compound; space group; case; method; result
monoclinic TaWSSe₃; Cm, No. 8; -; r2SCAN+D3(BJ); DOS within ~0.4 eV of EF 0.321 states/eV per atom
cubic MgGa₃; Pm-3m, No. 221; neutral native gallium interstitial (Gaᵢ), 32-atom cell, Ga-rich growth conditions; vdW-DF-cx; defect formation energy 0.6 eV